Calculated properties

rVV10 predicts that CuSO₃ (C2/m, #12) has a largest local spin magnetic moment μ_spin of 0.496 μB.
HISS predicts that the (010) AgBi₂Se₃Cl surface (P2₁/m, #11) (8.2 Å thin film) has an electron affinity (EA) of 4.16 eV.
HSE06 predicts that a neutral C-site vacancy (site 2 of 2) in V₄C₃ (Cmmm, #65) (28-atom cell, V-rich growth conditions) (remark: doubtful: it includes the strain energy of another functional's geometry) has a ΔEf of -0.63 eV.
PET-OMat-S (machine-learned potential) predicts that the (112̄0) BaLaAu₂Sn₂ surface (P3̄m1, #164) (9.6 Å thin film) has a surface energy per unit area of 0.67 J m⁻².
r²SCAN+D3(BJ)-ATM predicts that the (100) Pd₃Ag₄ surface (Immm, #71) (5.6 Å thin film) has a surface energy per unit area of 1.63 J m⁻².
rev-vdW-DF2 gives W2O3I4 (C2/m) a formation enthalpy of -1.32 eV per atom.
HISS gives the (11-20) surface of MgSc2Pd4Sn (R-3m) (9.1 Å film) an electronic density of states near the Fermi level (within about 0.2 eV) of 0.353 states/eV per atom.
PET-OMAD-S (machine-learned potential) gives Hf₅TaC₆ (C2/m, #12) a formation enthalpy of -1.00 eV per atom.
HSE06 gives Sn substituting for Ge in GeF2 (P212121) (25% Sn) a calculated largest energy gap near the Fermi level of 4.736 eV and a calculated occupied-unoccupied gap of 4.736 eV.
v2-sregTM predicts that a neutral Te vacancy (next to 1 Hf and 2 Ti) in a sheet of Hf2TiSe2Te4 (27-atom cell) has an electronic density of states near the Fermi level (within about 0.4 eV) of 0.403 states/eV per atom.
HSE06 predicts that the (100) surface of SrLaGe4 (I-4m2) (4.5 Å film) has a calculated VBM–CBM gap of 0.00 eV.
HSEsol+SOC predicts that Sc₄BiTe₃ (Cmmm, #65) has a cell volume per atom of 24.7 Å^3/atom.